Simulation summary

Within r2SCAN, tetragonal CdAg2GeTe4 (No. 82) is found to have a magnetic moment per atom of 0.0 μB per atom.

monoclinic CaSrNaGeN3 (No. 12) was studied in r²SCANh, where its average volume per atom equals 15 Å^3/atom.

monoclinic AuAgICl (No. 9) was studied in HSEsol, where its average volume per atom equals 31 Å^3/atom.

rhombohedral cadmium platinum sulfide CdPtS3 (No. 148) was studied in r2SCAN, where its formation enthalpy equals -0.5 eV atom⁻¹.